We ran rev-vdW-DF2 on WMoSe2Te2 in C2/m and found that its hole effective mass (harmonic mean over directions) is 1.206 m0.
We ran DFT-r2SCAN on Ta5Nb3O12 in P1 and found that its hole effective mass (harmonic mean over directions) is 1.356 m0 and its alloy formation enthalpy from the R-3 parent compounds Nb2O3 and Ta2O3 is -25.70 meV/atom.